1. monoclinic Ag7Au2Cu (space group Pm): DFT (r2SCAN) (remark: doubtful: the cell and its end members may not have kept one structure) ΔH_mix relative to Ag9Cu (P2/m) and Au9Cu (P2/m) -35.88 meV atom⁻¹
2. monoclinic Ag4Au5Cu (space group P2/m): DFT (r2SCAN) (remark: doubtful: the cell and its end members may not have kept one structure) ΔH_mix relative to Ag9Cu (P2/m) and Au9Cu (P2/m) -75.55 meV atom⁻¹